Simulation summary

amorphous oxide of In and Ga in the atomic ratio 1:5, O atom (bonded to 3 Ga at 1.85 to 2.10 Å) (the higher in coupling of 2 such), melt-quench model no. 6, without defects
functional: HSE06 on r2SCAN geometries
remark: such values missed their lab check; a learned potential made the glass
¹⁷O QCC (C_Q): 4.60 MHz

wurtzite GaN alloyed with Li and Hf at 8.33% and 16.7% of the cation sites, respectively, unstressed, one Ga<sub>36</sub>Hf<sub>8</sub>Li<sub>4</sub>N<sub>48</sub> SQS, uniform polarity inversion across the flat-layer hexagonal state
functional: r2SCAN+rVV10
mean anion–cation relative displacement: 1.220 Å
effective charge per anion over the polarisation reversal path: -3.01 e

amorphous oxide of In and Ga in the atomic ratio 2:1, O atom (bonded to 4 In; 3.05 Å from the defect) at interstitial H (charge -1; as a hydroxyl; nearest metals In at 2.6 Å, In at 2.6 Å, Ga at 2.8 Å, Ga at 2.9 Å and In at 2.9 Å)
functional: LAK on r2SCAN geometries
remark: such values missed their lab check; a learned potential made the glass; it may ionize in a larger cell; metals trap two of the electrons, and in HSE06 such forms are almost never as stable as charge +1; includes a lasting rearrangement of the glass
¹⁷O QCC (C_Q): 1.74 MHz

amorphous oxide of In and Zn in the atomic ratio 5:1, O atom (bonded to 4 In; 3.91 Å from the defect) at interstitial H (charge -1; as a hydroxyl; nearest metals Zn at 2.5 Å, Zn at 2.6 Å, In at 2.7 Å, In at 2.7 Å and In at 2.8 Å)
functional: r2SCAN meta-GGA
remark: not checked against measurements; a learned potential made the glass; it may ionize in a larger cell; metals trap two of the electrons, and in HSE06 such forms are almost never as stable as charge +1; without the cell's charged background, about 0.2 eV higher per unit of positive charge; with the core hole its sign may differ
ΔE<sub>B</sub>(O 1s, initial state) with respect to the pristine-film O average: 0.17 eV
initial-state O 1s core-level binding energy shift relative to the same atom in the defect-free structure: 0.05 eV